| compound | symmetry | system | functional | remark | formation energy [eV/atom] | experimental value |
|---|---|---|---|---|---|---|
| Pt2Ag3 | I4/mmm, tetragonal | - | SevenNet-l3i5 (machine-learned potential) | - | 0.06 | - |
| HgIn4As4Se | R3m, rhombohedral | - | DFT-LDA | doubtful: it includes the strain energy of another functional's geometry | -0.24 | - |
| Ca2Au2Cu | Immm, orthorhombic | - | GGA-PBEsol | - | -0.55 | - |
| Ca3V2O8 | C2/m | - | SCAN | doubtful: it includes the strain energy of another functional's geometry | -3.12 | Ca3V2O8 (R3c): formation enthalpy = -3782.5 kJ/mol, or -3.0156 eV/atom (298 K) |
| RaCd2P2 | I4/mmm, tetragonal | - | PET-MAD-S 1.6 (machine-learned potential) | - | -0.64 | - |
| IrNi5 | Amm2, orthorhombic | - | r²SCAN | - | 0.05 | - |
| MnFeNi2 | R3m, rhombohedral | - | r²SCAN | doubtful | 0.03 | - |
| Bi3Sb3Te8 | C2/m, monoclinic | - | SCAN | doubtful: it includes the strain energy of another functional's geometry | -0.09 | - |
| InGa7Al2As2Sb8 | Pm, monoclinic | - | r²SCAN | - | -0.25 | - |
| SrZn2Ge2 | P4/nmm, tetragonal | - | HSE | doubtful: it includes the strain energy of another functional's geometry | -0.38 | - |
| Ti3S4Te2 | C2/m, monoclinic | - | HSE06+D3(BJ) | - | -1.31 | - |
| KNaTlPO4 | I-4 | - | MS0 | - | -2.06 | - |
| Sc3Sn5 | P-62m, hexagonal | - | r²SCAN | - | -0.39 | - |
| NiAu2In | I4/mmm, tetragonal | - | r²SCAN | - | -0.05 | - |
| Mn2SSe2 | R-3m, rhombohedral | sheet, 1L | HSE | doubtful: it includes the strain energy of another functional's geometry | -0.71 | - |
| SrCaPd2P2 | Pmm2, orthorhombic | - | vdW-DF2 | - | -1.02 | - |
| Pd5CuIn4 | P4/mmm, tetragonal | - | HSE | doubtful: it includes the strain energy of another functional's geometry | -0.64 | - |
| BeAg2SnTe3S | P1, triclinic | - | PET-OMat-S (machine-learned potential) | - | -0.26 | - |
| HfZrBiSb | P-3m1, trigonal | - | r²SCAN | - | -0.50 | - |
| Sr2Pd6Sn | C2/m, monoclinic | - | r²SCAN | - | -0.61 | - |
| Lu4S5O3 | Cm | - | r²SCAN | - | -2.33 | - |
| Pt9Ag2Au4 | P-1, triclinic | - | PET-OMAD-S (machine-learned potential) | - | 0.02 | - |
| beta-Sr2SiO4 | P21/c | - | r2SCAN+D3(BJ) | doubtful: it includes the strain energy of another functional's geometry | -3.36 | formation enthalpy = -2329 kJ/mol (monoclinic) |
| CaNi2Ga | P63/mmc, hexagonal | - | vdW-DF2 | doubtful: it includes the strain energy of another functional's geometry | -0.40 | - |
| MoNiSi | Pnma, orthorhombic | - | PET-OMat-S (machine-learned potential) | - | -0.49 | - |
| Ni6ZnGa8 | R-3, rhombohedral | - | GGA-PBEsol | - | -0.43 | - |
| Sc4P2SeS | C2/c | - | r2SCAN+rVV10 | doubtful: it includes the strain energy of another functional's geometry | -1.96 | - |
| ZnCu4NiSe8 | R3m, rhombohedral | - | r²SCAN | - | -0.14 | - |
| TiSnPtSe6 | P312, trigonal | - | r2SCAN+rVV10 | - | -0.66 | - |
| TiGeTe4 | Cmc21 | sheet, 1 layer | DFT-LDA | doubtful: it includes the strain energy of another functional's geometry | -0.31 | - |
| SrLa2Cu3Ag3 | P-62m, hexagonal | - | HSE | doubtful: it includes the strain energy of another functional's geometry | -0.19 | - |
| In5GaSe3S3 | Cm | sheet, 1 layer | r2SCAN+D3(BJ)-ATM | - | -0.66 | - |